Crystal  Space group  Case  Method  Remark  Result
BaGe2O5  Cmce  -  r2SCANh  -  static εr 13.0
Cu3 Y1  Cmcm  -  DFT-r2SCAN  -  V/N 16.0 A^3/atom
In1 Sc2 Sn3  I41/amd  (001) slab  DFT-r2SCAN  -  specific surface energy 0.74 J/m^2
Al2Ge2O7  C2/c  -  Slack's formula on r2SCAN's elastic constants  -  phonon thermal conductivity at T = 300 K (Slack model) 7.2 W/mK
AgCuSe2  C2/m  -  Boltzmann equation in r2SCAN+rVV10  without scattering by electrons; metallic, and in good metals electrons carry most of the heat; the lattice part leaves out scattering by electrons, so may be too high  κL anisotropy (max/min) at 300 K from the r²SCAN phonon BTE 2.79; minimum principal component of κph(300 K) from the BTE at the r²SCAN level 0.86 W/mK; isotropically averaged lattice contribution to the thermal conductivity at 300 K (vdW-corrected r2SCAN) 1.59 W/mK
Ni3 Pr2 Rh1  R-3m  -  DFT-r2SCAN  -  bulk modulus K 124 GPa
Ga1 Ge2 Li1 O6  C2/c  -  r2SCAN+U with the gap of HSE06, with independent particles  -  Im(ñ) of the film at 193 nm 0.24; index of refraction of the film at 193 nm 2.09
Cu1 Nb3  P4/nmm  (001) slab  DFT-r2SCAN  -  specific surface energy 2.11 J/m^2
Ga1 Ge1 Mn1  P4/nmm  (001) slab  DFT-r2SCAN  -  specific surface energy 1.09 J/m^2
Cl7 Mn2 Rb3  I4/mmm  -  r2SCAN+U+rVV10  -  shear elastic modulus 13 GPa; modulus of elasticity 33 GPa
B3 Mo1  R-3m  (10-14) slab  DFT-r2SCAN  -  work function φ 4.87 eV
Bi1 Sb1  R3m  -  r2SCAN+rVV10, at 300 K with vibrations  -  vibrationally corrected r²SCAN volume at 300 K 33.55 A^3/atom